r2SCAN run on ZrPd2In5 intermetallic (No. 139) finished: density of electronic states g(E) within roughly 0.2 eV on either side of the Fermi level = 0.229 states/eV per atom
r2SCAN run on Ti4CdC3 (titanium cadmium carbide) (No. 194) finished: heat of formation = -0.88 eV per atom